Cd3Pt(OH)6F2 in C2/m
functional: DD-RSH-CAM with spin-orbit coupling
calculated excess of the least direct gap over the band gap by DD-RSH-CAM: 0.00 eV

AlPO4 in I-42m
functional: DD-RSH-CAM
calculated excess of the least direct gap over the band gap by DD-RSH-CAM: 0.89 eV

tetragonal potassium cyanide (KCN) in P4mm, #99
functional: DD-RSH-CAM
calculated excess of the least direct gap over the band gap by DD-RSH-CAM: 0.51 eV

orthorhombic rubidium hexafluorogermanate (Rb2GeF6) in Fdd2, #43
functional: DD-RSH-CAM with spin-orbit coupling
calculated excess of the least direct gap over the band gap by DD-RSH-CAM: 0.00 eV